DFT results

- SnF₃ (P4₂/mcm): r²SCAN volume 14.7 Å³ per atom
- MnFe4Pd15 (P4/mmm): r²SCAN formation energy -0.20 eV per atom
- GdNi₂GeSi (I4mm): r²SCAN states at the Fermi level 0.66 per eV per atom
- HfNb₃Sn₂C₂ (P3m1): r²SCAN resistivity times mean free path along worst axis 31.3 ×10⁻¹⁶ Ω m²
- SrMg11Cu (C2/m): r²SCAN electrons per atom (filled shells, Cu 3d) 9.9, band centre from the Fermi level (filled shells, Cu 3d) -2.91 eV
- RbMg₄Bi₂As (P4/mmm): r2SCAN+rVV10 energy above hull 19 meV/atom, cohesive energy 2.60 eV/atom, density 4.76 g/cm³, formation energy with spin-orbit coupling -0.556 eV/atom
- C15H14InNOS (P-1): r2SCAN+rVV10 mean Bader charge (N) -1.34 e, mean Bader charge (H) 0.03 e, mean Bader charge (In) 1.51 e, mean Bader charge (C) 0.03 e, mean Bader charge (O) -1.28 e, mean Bader charge (S) 0.25 e
- Sc₃IrSi₃ (C2/m): r²SCAN plasma frequency 2.35 eV, rms Fermi velocity 2.86 ×10⁵ m/s, resistivity times mean free path 27.1 ×10⁻¹⁶ Ω m², lowest plasma frequency 2.18 eV, highest plasma frequency 2.57 eV, resistivity times mean free path along best axis 22.7 ×10⁻¹⁶ Ω m²
- BaLaNiNbO6 (P1): r2SCAN+U elastic constant (C45) -0.3 GPa, elastic constant (C46) -1.8 GPa, elastic constant (C56) 1.2 GPa
- B₂SO₆ (Ibam): r²SCAN field gradient Vzz (B) -1.79 ×10²¹ V/m², field gradient's asymmetry (B) 0.47, quadrupole coupling size (B) 1.76 MHz, highest NQR line (B) 0.910 MHz, field gradient Vzz (S) 3.11 ×10²¹ V/m², field gradient's asymmetry (S) 0.28
- Sc₂ZnS (Cmcm): r²SCAN mean Bader basin volume (Sc) 11.9 Å³, mean Bader basin volume (Zn) 24.8 Å³, mean Bader basin volume (S) 25.4 Å³
- Sc₂RuGe (P4/mmm): r²SCAN plasma frequency 4.73 eV, rms Fermi velocity 7.02 ×10⁵ m/s, resistivity times mean free path 16.0 ×10⁻¹⁶ Ω m², lowest plasma frequency 3.93 eV, highest plasma frequency 6.03 eV, resistivity times mean free path along best axis 10.2 ×10⁻¹⁶ Ω m²
- Y2CS (R3m): r²SCAN energy above hull 90 meV/atom, cohesive energy 6.15 eV/atom, density 4.81 g/cm³
- BaAc₂MnS₅ (I4/mcm): r2SCAN+rVV10 sizes of spin moments (with spin-orbit coupling, Mn) 3.99 μB
- Cu2Au3Al2 (Immm): r²SCAN permittivity at 633 nm (ε1) -5.7, permittivity at 633 nm (ε2) 20
- Ta₂NbRu₃ (Pmma): r²SCAN interband ε2 (3 eV) 30, interband ε2 (5 eV) 16